Simulation summary

compound; symmetry; method; result
C6H10N2S2; C2/c; r2SCAN+rVV10; energy separation between the two highest valence bands 0.00 eV
Ti8CaSr7O24; Pm-3m; HSE06; calculated band gap 3.4 eV
ZrY2S5; Pnma; r2SCAN+SOC; "spin splitting of the valence band 0.00 meV; valence-band linear Rashba/Dresselhaus spin-splitting coefficient 0.00 eV Å; spin-splitting energy ΔE (CB) 0.00 meV; k-linear conduction-band spin-splitting coefficient 0.00 eV Å"
La3Sb2P; Fddd; r2SCAN+rVV10; "Bader volume averaged over La sites 23.8 Å3; Bader volume averaged over Sb sites 43.5 Å3; Bader volume averaged over P sites 35.4 Å3"
Pb3Li8; R-3m; r2SCAN; "C_abs/V of a small sphere in water (400–700 nm) 14 μm²/μm³; C_abs/V of a small sphere in water (700–1350 nm) 11 μm²/μm³"
strontium chromite (SrCrO3); P4/mbm; r2SCAN+U; formation enthalpy -2.6 eV per atom
Al3FeHf3Si2; P-62m; r2SCAN; "Bader volume averaged over Hf sites 14.7 Å3; Bader volume averaged over Fe sites 25.2 Å3; Bader volume averaged over Al sites 8.3 Å3; Bader volume averaged over Si sites 25.1 Å3"
ZnSc3N2; P63/mmc; r2SCAN; "interband imaginary permittivity ε″ at 0.5 eV 45; interband imaginary permittivity ε″ at 0.75 eV 28; interband imaginary permittivity ε″ at 1 eV 26; interband imaginary permittivity ε″ at 1.25 eV 12; interband imaginary permittivity ε″ at 1.5 eV 11; interband imaginary permittivity ε″ at 2 eV 7.0"